{"compound": "a-InGaZnO₄ (low density, 5.53 g/cc)", "system": "O atom (bonded to 1 In, 1 Ga and 1 Zn; to 1 In, 1 Ga and 2 Zn without the defect; 2.74 Å from the defect) at an O vacancy holding one H (charge +1; as H on metal; the missing O was bonded to 2 In and 1 Ga; nearest metals In at 2.0 Å, In at 2.2 Å, Ga at 2.9 Å, Ga at 3.1 Å and Zn at 3.2 Å)", "method": "DFT (r2SCAN)", "remark": "not checked against measurements; a learned potential made the glass; without the cell's charged background, about 0.2 eV higher per unit of positive charge; with the core hole its sign may differ", "initial-state O 1s binding-energy shift (relative to its element's mean in the defect-free film) [eV]": -0.20, "initial-state O 1s binding-energy shift (relative to the same atom without the defect) [eV]": -0.14}